DFT results

[r2SCAN+rVV10] ordered Ga₀.₅Al₀.₅Sb [P4̄m2, tetragonal], Er-for-Al substitution (Er_Al), an ordered alloy: Bader charge of the Er atom (defect charge 0) = 1.60 e
[DFT (r2SCAN)] rhombohedral BaTiO₃, Er-for-Ti substitution (Er_Ti): Bader charge of the Er atom (defect charge +1) = 2.14 e, Bader charge of the Er atom (defect charge -1) = 2.13 e